Computed values

Within PBEsol on HSE06 geometries, the vacancy–N complex (V_Al–N_O) in theta-Al2O3 (charge -3, spin 1/2, on the Al site with 4 O at a mean 1.77 Å and the O site with 3 Al at a mean 1.83 Å, about Cs symmetry, nucleus: Al with 6 O at 1.80 to 2.08 Å, part of the defect, 6.52 Å from the atom with the most spin) is found to have a ²⁷Al quadrupolar coupling constant of -11.9 MHz and a spin density integrated over the atom's Voronoi cell of 0.000 electrons.

A Si atom (bonded to 3 H and N) of intact adsorbed SiH3(NMe2) on O-covered Mo(110) (0.50 ML, threefold sites, 2×1) (surface coverage 0.89 nm⁻²) was studied in r2SCAN ΔSCF on r2SCAN+rVV10 geometries (remark: its lab check passed, but had no case like this; at best metastable, as a reacted form is lower), where its binding energy of the Si 2p3/2 photoemission line (zero at the Fermi level, calibrated using one measured line) equals 100.74 eV.